Q: What does r2SCAN + one-dimensional multiphonon theory with HSE06 coupling give for vanadium (V, which isn't a vacancy) on Si's site in Si2N2O (Cmc21) (net spin 1 μB at charge 0 and 2 μB at charge -1) (remark: other routes probably dominate; such values missed their lab check badly, and real capture can be far faster)?
A: The direct non-radiative multiphonon capture cross-section for electrons at 300 K, defect initially in charge state 0 is 1.8e-21 cm² and the direct multiphonon-emission cross section for valence-band hole capture at 300 K, q = -1 is 2.8e-21 cm².

Q: What does RPBE//r2SCAN+rVV10 give for the reaction O-H* + AlCl3 → O-AlCl2* + HCl (first ligand exchange) on hydroxylated monoclinic ZrO2(001) surface with a bridging OH density of 7.5 nm⁻² (periodic surface cell, 1.07 nm²) (remark: not checked against measurements)?
A: The adsorption energy prior to reaction, negative for binding is -0.81 eV, the reaction energy ΔE, separated reactants → separated products is -0.96 eV, the energy change from the separated reactants to the separated products, at the energetically preferred site found is -1.28 eV, the reaction energy ΔE, separated reactants → adsorbed products (before desorption) is -0.89 eV and the energy needed to release the adsorbed product into the gas phase is -0.07 eV.

Q: What does HSE06-D3(BJ)//r2SCAN+rVV10 give for the etch step (*Ge)2(*GeH)Ge• + PF5(g) → (*Ge)2(*GeH)GeF + PF4(g) (the dangling bond taking F from PF5) on Ge(100)(2×1) with two H atoms per dimer (one on each Ge) (supercell cross-section 1.28 nm²) (remark: not checked against measurements; other bonds change too)?
A: The overall reaction energy (isolated reactants to isolated products) is 0.76 eV, the energy of the adsorbed products relative to the separated reactants is 0.01 eV and the energy required to desorb the volatile reaction product is 0.74 eV.

Q: What does r2SCAN+rVV10 give for a surface Al atom (bonded to 3 O, and to C of the adsorbate; 0.4 Å above the adsorbate-free surface's top heavy atom) beside intact adsorbed CH2 on clean α-Al2O3(0001) surface (adsorbed at an areal density of 0.73/nm²)?
A: The distance from Al to its nearest bonded O neighbour is 1.71 Å, the longest Al–O bond is 1.86 Å and the interatomic distance of the Al-C bond (substrate to adsorbate) is 1.92 Å.

Q: What does PW6B95-D3(BJ)//ωB97X-D3(BJ) give for gaseous Ni(SiClF2)Cl?
A: The singlet–triplet splitting E(T) − E(S) is 17.1 kJ/mol.

Task: estimate the transition-state theory on r2SCAN+rVV10 result for the reaction O-InMe2* + H2Se → O-InMe(SeH)* + CH4 (co-reactant's ligand exchange; following O-H* + InMe3 → O-InMe2* + CH4; the grafted In is bonded to one O and one OH of the surface) on α-cristobalite SiO2(101) surface with 4.9 single silanol groups/nm² (slab area 1.63 nm² per cell) (remark: this method missed its lab check on barriers).
Answer: log10 of the pseudo-first-order rate constant (s⁻¹) for reaction of a free site with the gas at 1 Torr and 100 °C -1.7, log10 of the pseudo-first-order rate constant (s⁻¹) for reaction of a free site with the gas at 1 Torr and 200 °C -1.0, log10 of the pseudo-first-order rate constant (s⁻¹) for reaction of a free site with the gas at 1 Torr and 300 °C -0.5, log10 of the pseudo-first-order rate constant (s⁻¹) for reaction of a free site with the gas at 1 Torr and 400 °C -0.1, log10(kf/s⁻¹) at 100 °C starting from the adsorbed pre-reaction complex 2.6 and log10(kf/s⁻¹) at 200 °C starting from the adsorbed pre-reaction complex 4.3

Task: estimate the LC-ωPBE-D3(BJ)/SMD//B3LYP-D4 result for aqueous HO2⁻ etching of the Ti-N bond in Ti(OH)3-NHTi(OH)3, the O-O bond of the etchant unbroken (cluster model of oxidised TiN_x surfaces) (3 additional explicit waters, etchant concentration 1 mol/L, via initial coordination of the entering group to the metal) (remark: this method missed its lab check; the change with temperature is unreliable; the metal has fewer neighbors than in many solids, so may react far more easily than its film; the metal may hold too few waters; ωB97M-V's barriers on metals are below measured ones; forms with a further bridge, which can be much lower, were left out).
Answer: common logarithm of the transition-state theory (TST) rate per bond per second in 1 molar etchant at 80 °C 8.2

Task: estimate the HSE06 ΔSCF on r2SCAN+rVV10 geometries result for a surface Hf atom (bonded to 5 F and 2 O; 1.7 Å below the adsorbate-free surface's top heavy atom) beside reacted XeF2 (split into Xe (with no bond to the surface) and 2 × F (on Hf)) on amorphous HfO2 with a surface fluorine density of 6.7 nm⁻² (adsorbed at an areal density of 0.84/nm²) (remark: its lab check passed, but had no case like this; one small patch, and a learned potential made the glass; the surface is metastable, as it has a lower form; its calibration, in a metal, may not carry over; other products may be lower; less sure for a transition metal in a compound).
Answer: Hf 4f7/2 core-level binding energy (CLBE, from the surface's pre-adsorption vacuum level, aligned to one measured peak) 24.12 eV

Q: What does harmonic transition-state theory on RPBE//rev-vdW-DF2 give for the decomposition of *(CH3)2NNH2 to *N(CH3)2 and *NH2 on PF3-modified Ru(0001) (PF3 coverage 2.9 nm⁻²) (cell cross-section 1.02 nm^2) (remark: any barrier to entering the layer is left out; may be too fast, as any rise to the separated fragments isn't counted)?
A: The log₁₀ of the reaction probability per gas-surface collision at 300 °C, without blocking by the layer is -4.1.

Q: What does r2SCAN+rVV10 give for a parallel heterobilayer of MgCl2 on SnS2 with AbC BcA stacking (site order bottom to top, uppercase = anion, coherently strained layers) (remark: not checked against measurements)?
A: The ΔE relative to AbC AbC stacking is -0.14 meV per unit cell, the interlayer spacing d (between the facing atomic planes) is 3.153 Å, the potential step (top vacuum minus bottom vacuum) is 78.1 mV, the rigid-layer shear mode frequency is 18.4 cm⁻¹, the layer-breathing phonon frequency with the layers treated as rigid is 37.4 cm⁻¹ and the electron transfer between the layers (positive when the upper layer gains electrons) is -2.19 ×10¹² cm⁻².

Task: estimate the G0W0@ωB97X-D3(BJ)//ωB97X-D3(BJ) result for gaseous Pd(OH)(Me-amd) (name: (N,N'-dimethylacetamidinato)(hydroxo)palladium) (remark: not checked against measurements).
Answer: EB of occupied level 13 (numbered from the HOMO, degenerate levels grouped) 14.7 eV, EB of occupied level 14 (numbered from the HOMO, degenerate levels grouped) 14.8 eV, EB of occupied level 15 (numbered from the HOMO, degenerate levels grouped) 15.1 eV, EB of occupied level 16 (numbered from the HOMO, degenerate levels grouped) 16.0 eV, EB of occupied level 17 (numbered from the HOMO, degenerate levels grouped) 16.7 eV and EB of occupied level 18 (numbered from the HOMO, degenerate levels grouped) 17.7 eV

Q: What does HSE06 on r2SCAN geometries give for an In atom (bonded to 5 O; 3.84 Å from the defect) at interstitial H (charge -1; as H on metal; nearest metals Zn at 1.7 Å, Zn at 1.9 Å, In at 2.3 Å, Ga at 2.4 Å and Zn at 3.1 Å) in amorphous In-Ga-Zn-O (In:Ga:Zn = 5:1:3) (remark: such values missed their lab check, which had only other elements; a learned potential made the glass; usually not the lowest form at this charge)?
A: The indium-115 quadrupolar coupling C_Q is 317 MHz.

Task: estimate the ωB97M-V/SMD//B3LYP-D4 result for the breaking of the silicon-silicon bond in SiH2(SiH3)-SiH3 (a molecular model of silicon) by HF under aqueous conditions (2 additional explicit H₂O, etchant at 1 mol L⁻¹, associative reaction path) (remark: this method missed its lab check; the change with temperature is unreliable).
Answer: overall free-energy barrier ΔG‡ (80 °C, largest climb from the reactants or any earlier minimum) 129.3 kJ/mol and common logarithm of the transition-state theory (TST) rate per bond per second in 1 molar etchant at 80 °C -6.3

Task: estimate the harmonic transition-state theory on RPBE//rev-vdW-DF2 result for the reaction Cu(hfac)(cod)* → Cu(hfac)* + cod* on Al/Cu-terminated θ-CuAl2(101) (cod: 1,5-cyclooctadiene, hfac: hexafluoroacetylacetonate) (remark: it probably has a faster way to split).
Answer: decadic logarithm of the forward rate coefficient in s⁻¹ at 200 °C 10.7, decadic logarithm of the forward rate coefficient in s⁻¹ at 300 °C 11.2, decadic logarithm of the forward rate coefficient in s⁻¹ at 400 °C 11.6, log10 of the backward rate constant in site⁻¹ s⁻¹ at 300 °C and unit coverages 6.1 and common logarithm of the reaction probability per molecule striking the surface from the gas at 300 °C -5.9

Q: What does optB88-vdW on rev-vdW-DF2 geometries give for an ordered monolayer of the amine C12H27N (R-NH2 → RNH2*, R = dodecyl) on pristine MgO(100) (3.79 molecules/nm², 1 per cell) (remark: not checked against measurements)?
A: The average reaction energy per adsorbate (uncoated surface and gas as reference, negative = favourable) is -2.04 eV.

Q: What does HSE06 on r2SCAN+rVV10 geometries give for polar orthorhombic (Pca21) Hf0.5Zr0.5O2 with Y on 12.5% of the cation sites and compensating vacancies on 3.12% of the O sites (clamped to the polar phase's (111) plane at +2% biaxial strain, in its own lowest orientation, one quasi-random Hf14Zr14Y4O62 cell) (remark: not checked against measurements; the best-oriented polar phase is strongly distorted)?
A: The calculated energy band gap (counting any defect levels) is 5.3 eV.